Computed values

HISS run on interstitial O near the interface of SiO2 on Si0.5Ge0.5(001) strained to Si, 0.3 Å into the amorphous SiO2 from interface 1, bonded to 2 Si at charge 0, bonded to 2 Si at charge -2 (remark: one site in one model; shallow levels aren't counted) finished: stable charge across the gap of Si0.5Ge0.5 = 0.00 e